Formula; Symmetry; Case; Functional; Density of electronic states g(E) within roughly 0.4 eV on either side of the Fermi level [states/eV per atom]
orthorhombic CoNi₃Si₈; Pmmm, #47; Co_Ni[0] defect (site 1 of 2), 24-atom supercell; DFT (PBE); 0.172
tetragonal CoNiSi₄; P4/mmm, #123; Ru_Co defect, on 1 of 4 sublattice sites; DFT (PBE); 0.238